Calculated properties

With DFT (LDA), we obtain for a Br_Cl center in Cl2CrF (space group Immm) (on 1 of 16 sublattice sites) a total spin magnetic moment of the cell of 0.000 μB and a maximum atom-resolved spin moment of 2.986 μB.